Computed values

- Zn2SeS in #115, superlattice with a 3 + 3 repeat: HSE06 computed band gap 2.74 eV
- hexagonal Ac2O3 in P-3m1, at 8 GPa: HSE06 computed band gap 5.29 eV
- Ba3SiS4O in R3m, on the lattice of Ba3GeS4O: MN12-SX computed band gap 3.52 eV
- CaPbMo2O8 in I-4: evGW@r2SCAN computed band gap 5.42 eV
- BaAg2Ga in R-3m: HSE06 computed band gap 0.00 eV
- SrSb2 in #11: r²SCAN computed band gap 0.00 eV
- MgPb3Sn2Te6 in P3m1: r2SCANh computed band gap 0.95 eV
- B3 calcium selenide: LDA computed band gap 2.95 eV [experiment: CaSe (NaCl type, Fm-3m): band gap 3.85 eV (single crystal, 2 K, indirect, X conduction band to Gamma valence band)]
- Ruddlesden-Popper Ba2ZrO4 in I4/mmm, +2% uniaxial strain along [100]: DD-RSH-CAM computed band gap 5.74 eV
- YZrP2 in P4/mmm: HSE06 computed band gap 0.00 eV
- Ti2InN in #166: r²SCAN computed band gap 0.00 eV [experiment: Ti2InN (Cr2AlC type, P63/mmc): band gap 0 eV (a metal, no gap)]
- Zn2Ge in #225: HSE06 computed band gap 0.00 eV
- InGa7P8 in #160: PBEsol computed band gap 1.12 eV
- AlNbO4 (aluminium niobate) in #216, 8 GPa: r2SCAN+D3(BJ)-ATM computed band gap 5.70 eV
- Ag2ZnSnS4 in I-42m: sX-LDA computed band gap 1.15 eV
- WTaSi2C4 in #156: HISS computed band gap 0.00 eV